Simulation summary

[DD-RSH-CAM] zinc orthostannate (space group P4122, No. 91), Ta_Zn, Wyckoff 4a site, 6-fold coordinated by O, mean neighbour distance 2.13 Å (remark: this charge state isn't settled): distance from the Ta atom to its nearest neighbour, O (charge +3) = 1.90 Å, displacement of the Ta atom from the lattice site (charge +3) = 0.05 Å, distance from the Ta atom to its nearest neighbour, O (charge +2) = 2.00 Å, displacement of the Ta atom from the lattice site (charge +2) = 0.02 Å